Crystal, Symmetry, Case, Functional, Remark, Result
Hf3ZrC2N2, R3m, "(11-20) surface, 8.1 Å film", PET-OMAD-S (machine-learned potential), -, surface energy 3.3 J/m²
Sc5GeSe5, C2/m, "(100) surface plane, 17.1 Å thick", r²SCAN, -, work function 3.7 eV
chalcopyrite-type CuPN2, -, "Co substituting for P (CoP), substitution level 1/8", v2-sregTM, -, calculated maximum gap around the Fermi energy 1.562 eV; calculated energy gap between occupied and unoccupied states 0.156 eV
HfFeIrGa, F-43m, "(110) surface plane, 8.7 Å thick", PBEsol, -, work function 4.4 eV
Tl3AsSeS2, Cm, -, PBEsol, -, bulk elastic modulus 25 GPa
RbCl, R3m, "Ba substituting for Rb (BaRb) (site 1 of 2), substitution level 1/14", r²SCAN, doubtful, ΔE_sub 0.9 eV
ordered YSc0.5Ga0.5N2, C2/m, -, MACE-MPA-0+D3(BJ) (machine-learned potential), -, Hill shear modulus 81.59 GPa; E_VRH 210.8 GPa; Poisson's ratio (Voigt–Reuss–Hill average) 0.292; longitudinal sound velocity v_l (polycrystalline) 6.901 km/s; v_t (polycrystal) 3.742 km/s; Debye temperature from elastic constants 536.9 K
BaCuGa3, I4mm, "(100) surface plane, 4.4 Å thick", HSE06, -, calculated bandgap energy 0.0 eV